Computed values

Calculations on Cr5S8 in C2/m with DFT-r2SCAN (remark: only rough, in a semimetal) yield a second-highest principal plasma energy divided by the highest of 0.90.

With DFT-r2SCAN, we obtain for BaOTeZn in P63mc a κ_L along a at 300 K (BTE, r2SCAN) of 5.35 W m-1 K-1, a b-axis lattice thermal conductivity at 300 K from the Boltzmann transport equation with r2SCAN of 5.35 W m-1 K-1, a c-axis lattice thermal conductivity at 300 K from the Boltzmann transport equation with r2SCAN of 2.25 W m-1 K-1, a κ-weighted median phonon MFP (r2SCAN, BTE, 300 K) of 27.6 nm, an average LTC at 300 K excluding isotope scattering, from r2SCAN Boltzmann transport calculations of 4.37 W m-1 K-1 and a τ_4ph⁻¹/τ_tot⁻¹ for heat-carrying modes (r2SCAN-BTE, T = 300 K) of 9.1 %.

Calculations on Br6IrMg in C2 with DFT-HSE06 yield a computed E_gap of 0.45 eV.

With r²SCAN, from the optical spectrum, we obtain for In4IrSr in Pmma an ω_p,intra of 3.43 eV.